| compound | space group | system | method | remark | result |
|---|---|---|---|---|---|
| the gas-phase dissociation SeCl(SMe)⁺ → Se(SMe)⁺ + Cl | - | - | ωB97M-V//ωB97X-D3(BJ) | not checked against measurements | E_diss at 0 K 2.28 eV |
| Si(111) terminated with one H per outermost Si atom | - | etch step (*Si)SiF3 + HF(g) + NH3(g) → *SiH + NH3(g) + SiF4(g) (HF breaking the last Si-Si back bond, with NH3 as the proton's relay; once the site has reacted with 2 HF), simulation cell with a 1.15 nm² cross-section parallel to the surface | RPBE//r2SCAN+rVV10 | r2SCAN+rVV10 missed its lab check on barriers | activation energy from the adsorbed state 0.78 eV; ETS − E_separated reactants 0.33 eV; reverse barrier from the adsorbed products 2.01 eV; overall energy barrier, desorption included (largest energy rise from any state to any later state) 0.78 eV |
| gaseous As(OH) | - | - | PBE0-D3(BJ) | - | R(As-O), central atom-ligand 1.782 angstrom; intrinsic atomic orbital charge on the central As 0.36 e; Bader partial charge on the As centre 0.57 e |
| the reaction SiI* → I* + Si* on Ni/Si-terminated NiSi(010) (axes b < a < c) | - | - | RPBE//rev-vdW-DF2 | the saddle is mainly another motion than the bond's breaking | activation energy (Ea) relative to the adsorbed reactant state 0.42 eV |
| loss of a C atom from COH* to the Co/Si-terminated CoSi(100) surface, leaving OH* + C* | - | - | r2SCAN+rVV10//rev-vdW-DF2 | not checked against measurements; the surface itself rearranges; the energy of spin polarization is rev-vdW-DF2's; the slab's lower magnetic state isn't used | energy of reaction with all species adsorbed separately -0.53 eV |
| clean Mo(110) single-crystal surface | - | ordered monolayer of the carboxylic acid C11H5F17O2 (R-COOH → RCOO* + ½ H2, R = 1H,1H,2H,2H-perfluorodecyl), coverage 3.58 molecules nm⁻², 1 per surface cell | rev-vdW-DF2 | not checked against measurements; a carboxylate has bent over, and binds through its carbon too | reaction energy per molecule relative to the uncoated surface and gas-phase molecules (negative = favorable) -2.93 eV; ΔE_rxn per unit area (vs uncoated surface + gas, negative if exothermic) -10.5 eV/nm² |
| β-Si3N4 (0001) surface with NH2 and NH densities of 6.0 and 6.0 nm⁻², respectively | - | reaction N-H* + InMe3 → N-InMe2* + CH4 (first ligand exchange), cell cross-section 1.50 nm² parallel to the surface | RPBE//r2SCAN+rVV10 | not checked against measurements | precursor-state adsorption energy before reaction (negative = bound) -0.10 eV; ΔE_rxn from the separated reactants to the separated products -0.36 eV; reaction energy from separated reactants to separated products, best site found -0.05 eV; ΔE_rxn from the separated reactants to the adsorbed products, prior to desorption -0.20 eV; desorption energy of the gas-phase product -0.16 eV |
| trigonal Ni2Ga3 | P-3m1 | - | r2SCAN | not checked against measurements | Ni s-state weight in the summed PDOS at EF 2 %; PDOS_Ni-p(EF)/ΣPDOS(EF) 3 %; Ni-d fraction of the projected DOS at the Fermi energy 50 %; Ga s-state weight in the summed PDOS at EF 7 %; PDOS_Ga-p(EF)/ΣPDOS(EF) 39 %; Ga-d fraction of the projected DOS at the Fermi energy 1 % |
| surface dissociation step CH3CH(C)CH3* + * → CH3C(C)CH3* + H* on Al/Ni-terminated NiAl(110) | - | - | rev-vdW-DF2 | this method missed its lab check | activation energy (Ea) relative to the adsorbed reactant state 0.77 eV |
| hydroxylated m-ZrO2(-111) with 4.5 × 10¹⁴ bridging OH/cm² | - | reaction O-H* + HfCl4 → O-HfCl3* + HCl at a full inhibitor layer of butanethiol (bound by BuSH + OH* → C4H9S* + H2O; 3.0 per nm²), 1.33 nm² periodic slab, gas held at 10 Pa | transition-state theory on ωB97M-V//r2SCAN+rVV10 | not checked against measurements; from a constrained structure, not a true saddle; the products lie above the transition state; with estimated vibrations | common logarithm of the net per-site reaction rate in s⁻¹ at 150 °C, competition from other reactions ignored -2.2; common logarithm of the net per-site reaction rate in s⁻¹ at 250 °C, competition from other reactions ignored 0.7; common logarithm of the net per-site reaction rate in s⁻¹ at 350 °C, competition from other reactions ignored 2.7 |
| Ge-doped t-ZrO2 (P42/nmc) with 6.25% cation substitution and 3.12% of O sites vacant, the vacancies left uncompensated | - | fully relaxed Zr30Ge2O62 supercell, one special quasi-random structure | r2SCAN+rVV10 | not checked against measurements | minimum pseudocubic lattice parameter 5.082 angstrom; intermediate axis length of the pseudocubic unit cell 5.083 angstrom; largest pseudocubic lattice parameter 5.191 angstrom |
| cubic AlSb | F-43m | C atom occupying a Sb lattice site, defect charge -1, concentration 1e20 cm⁻³, carrier-phonon scattering not included | r2SCAN + T-matrix and Boltzmann transport | this method missed its lab check on dopants that give free carriers; the defect's scattering is probably a little low | drop in κ_lat at room temperature 61 %; defect contribution to the thermal resistivity at room temperature 25 m K/kW |
| TS(GeCl2 + H → GeCl + HCl, gas-phase abstraction) | - | on the doublet surface | ωB97X-D3(BJ) | - | absolute value of the imaginary frequency 640 cm⁻¹; Ge–H distance for the extra bond between the two reactants 1.81 angstrom; Mayer bond index of the additional Ge–H bond joining the two reactants 0.49; Hirshfeld charge of the first reactant fragment -0.05 e; net spin population on the first reactant fragment 0.83 |
| wurtzite GaN | P63mc | Sn on Ga's site next to a vacancy of Ga, net spin 1 μB at charge -1 and 0 μB at charge -2 | r2SCAN | this method missed its lab check | double acceptor level (−1/−2) above Ev 1.43 eV; double acceptor level (−1/−2) below Ec 0.93 eV |
| gaseous GaBrI | - | name: bromoiodogallium | ωB97M-V//ωB97X-D3(BJ) | not checked against measurements | vertical ionisation energy (VIE) 8.55 eV; adiabatic ionization energy (AIE) 7.61 eV; adiabatic electron affinity (EA_a) 3.19 eV |
| Si dangling bond with two C back-bonds and one N back-bond near the nitridated SiO2/4H-SiC(11-20) interface | - | 0.6 Å into the 4H-SiC from interface 2, total charge 0, reaction: Si• + H2O → Si-OH + H | HSE06 | one path at one site in one model; the bonds that change differ from those named; an end point may not be fully relaxed; not checked against measurements | reverse activation energy 0.71 eV |
| gas-phase ligand exchange Ir(acac)(cod) + SiH2Cl2 → Ir(cod)Cl + SiH2ClOC(CH3)(CHC(CH3)(O)) | - | acac: acetylacetonate, cod: 1,5-cyclooctadiene | r2SCAN-D4//ωB97X-D3(BJ) | not checked against measurements | enthalpy change from reactants to products at 298 K 84.7 kJ mol⁻¹ |
| IrAl | Pm-3m | free-standing 0.57 nm diameter [111] nanowire, 10 atoms per repeat, as Al5Ir5 | r2SCAN | this method missed its lab check on elements' work functions; counted from a Fermi level inside its gap | WF 4.76 eV |
| β-SiC | - | Au atom occupying a Si lattice site | HSE06 | a charge may not be stable | highest thermodynamically stable charge state 2 e; lowest stable charge state q -2 e |
| Ta(HCl)(NH)Cl2* → Ta(NH)Cl2* + HCl* on the N-terminated ε-TaN(10-11) surface | - | - | optB88-vdW//rev-vdW-DF2 | the same calculation in rev-vdW-DF2 missed its lab check; a reactant or product has no intact minimum | activation energy (Ea) relative to the adsorbed reactant state 0.60 eV |
| pair of neutral Ge and W atoms in vacuum | - | lowest-energy spin-unrestricted solution found | scalar-relativistic ωB97M-V | unlike r2SCAN's | number of spin-up minus spin-down electrons with the atoms 2 Å apart 2 |
| gaseous SnH3(NiPr2) | - | name: (diisopropylamido)trihydridotin | r2SCAN-D4//ωB97X-D3(BJ) | not checked against measurements; the ion is at best metastable | adiabatic electron affinity (EA_a) -0.03 eV; vertical detachment energy of the anion 1.21 eV |
| zinc-blende Si0.5Ge0.5 | F-43m | missing Ge atom, atomically ordered alloy, net magnetization 0 μB/cell (q = 0), 1 μB/cell (q = -1) | HISS + one-dimensional multiphonon theory with HSE06 coupling | the same atoms are lower as another defect; a lower electronic state was found; the spin is unsure; from an extrapolated curve; such values missed their lab check badly, and real capture can be far faster | direct multiphonon-emission cross section for conduction-band electron capture at room temperature, q = 0 7.6e-19 cm² |
| uncovered (111) face of rhodium | - | N atom (in N2; bonded to N, and to Rh of the surface) of reacted N2O (split into N2 (on Rh) and O (on Rh)), adsorbed at a surface density of 1.01 × 10¹⁴ per cm² | r2SCAN ΔSCF on r2SCAN+rVV10 geometries | not checked against measurements; other products may be lower | N 1s core-level shift vs. N-bonded N in gaseous N2O (adsorbate-free surface work function added to the binding energy) -2.87 eV; N 1s core-level shift in the initial-state approximation (referenced to N bonded to N in gas-phase N2O, with the pre-adsorption work function added) 1.31 eV; final-state relaxation contribution to the N 1s chemical shift referenced to N bonded to N in the free N2O molecule with the pre-adsorption surface work function added -4.18 eV |